Calculated properties

Q: What does r²SCAN give for an O atom (neighbours Zn at 1.84 Å (which has 3 O), Zn at 1.97 Å (5 O), In at 2.08 Å (5 O); 2.98 Å from the defect) at an O vacancy holding one H (charge +1; as H on metal; the missing O was bonded to 2 In, 1 Ga and 1 Zn; nearest metals Ga at 1.7 Å, In at 2.4 Å, Zn at 2.6 Å, In at 2.8 Å and Zn at 3.2 Å) in amorphous InGaZnO4 (remark: such values missed their lab check; a learned potential made the glass; the sign means little, as η is near 1)?
A: The NQCC C_Q for ¹⁷O is 4.03 MHz and the electric-field-gradient (EFG) asymmetry η is 0.88.